FeB-type NiY, (001) face, 13.5 Å film by DFT (PBEsol) => γ_surf 1.45 J/m²
α-manganese telluride (space group P63/mmc), (11-20) face, 8.4 Å film by DFT (PBE) (remark: not the ground state) => γ_surf 0.43 J/m²
δ-WN (space group P-6m2), (11-20) surface, 5.7 Å film by WC (remark: doubtful: it includes the strain energy of another functional's geometry) => γ_surf 1.99 J/m²
BiIn2 (space group P-6m2), (11-20) face, 10.9 Å film by DFT (r2SCAN) (remark: doubtful: it includes the strain energy of another functional's geometry) => γ_surf 0.28 J/m²
Ni3Te2 (space group P21/m), (010) surface, 7.6 Å film by DFT (r2SCAN) (remark: doubtful: it includes the strain energy of another functional's geometry) => γ_surf 0.84 J/m²
Be2CaGe2 (space group P4/nmm), (100) face, 8.1 Å film by DFT (PBE) => γ_surf 0.88 J/m²
hexagonal cadmium selenide, (10-10) face, 3.7 Å film by MACE-MPA-0 (machine-learned potential) => γ_surf 0.19 J/m²
stage-1 LiC6, (10-10) face, 11.2 Å film by SevenNet-0 (machine-learned potential) => γ_surf 3.19 J/m²
Ni4PtFe5 (space group Pmmm), (110) face, 8.4 Å film by EAM (force field) => γ_surf 1.77 J/m²
Al2NiMn (space group P4/mmm), (110) face, 5.9 Å film by DFT (r2SCAN) (remark: doubtful) => γ_surf 1.73 J/m²
CdSb (cadmium antimonide) (space group Pbca), (001) face, 4.3 Å film by DFT (r2SCAN) (remark: doubtful: it includes the strain energy of another functional's geometry) => γ_surf 0.37 J/m²
Hf2CN (space group P-3m1), (10-10) surface, 11.0 Å film by SevenNet-0 (machine-learned potential) => γ_surf 2.01 J/m²
In2CO (space group P3m1), (11-20) face, 3.7 Å film by DFT (PBE) => γ_surf 0.71 J/m²
AlInPSb (space group R3m), (11-20) face, 4.3 Å film by DFT (PBEsol) => γ_surf 0.52 J/m²
6H-zinc sulfide, (10-10) face, 7.7 Å film by DFT (r2SCAN) => γ_surf 0.89 J/m²
NbTaC2 (space group P-6m2), (11-20) face, 5.5 Å film by DFT (PBEsol) => γ_surf 2.31 J/m²
SnGeSb2Te5 (space group Cm), (010) face, 12.2 Å film by r2SCAN+rVV10 (remark: doubtful: it includes the strain energy of another functional's geometry) => γ_surf 0.30 J/m²
InSb (indium antimonide) (space group Pmmn), (010) face, 9.1 Å film by DFT (PBE) => γ_surf 0.31 J/m²
SnMgAs2 (space group R3m), (11-20) face, 6.4 Å film by revPBE (remark: doubtful: it includes the strain energy of another functional's geometry) => γ_surf 0.46 J/m²
Sr4In2PN (space group Amm2), (010) surface, 7.9 Å film by PET-OMat-S (machine-learned potential) => γ_surf 0.49 J/m²
Zr2SiGe (space group Pmn21), (010) surface, 14.0 Å film by optB88-vdW (remark: doubtful: it includes the strain energy of another functional's geometry) => γ_surf 2.18 J/m²
Ga5PAs4 (space group R3m), (11-20) face, 6.0 Å film by revTPSS (remark: doubtful: it includes the strain energy of another functional's geometry) => γ_surf 0.66 J/m²
FeB-type TiSi (space group Pnma), (100) surface, 9.7 Å film by DFT (PBEsol) => γ_surf 2.60 J/m²
rock-salt hafnium carbide (space group Fm-3m), (110) face, 8.2 Å film by DFT (PBE) => γ_surf 3.60 J/m² [measured: HfC (phase not stated): mean surface energy = 2.13 J/m² (1723 K, multiphase equilibrium)]